crystal  space group  system  method  result
TiSO  #18  -  r2SCAN+rVV10  lowest optical phonon at the zone centre (negative if imaginary) 78.11 cm⁻¹
GdNaSe2  #166  -2.4% (0001) biaxial strain  PBEsol0  volume 25 Å³/atom